Calculations on the (112̄0) Si₃C surface in P3m1 (3.4 Å thin film) with PBEsol yield an EA of 4.49 eV.